Computed values

Formula, Space group, Case, Theory, Result
ZrPt8 intermetallic, "I4/mmm, No. 139", -, PBEsol, ΔEf -0.51 eV/atom
Hf3SnSe8 (hafnium tin selenide), "P2/m, No. 10", "nanosheet, 2 layers", r2SCAN+D3(BJ), E_vac − E_CBM 5.82 eV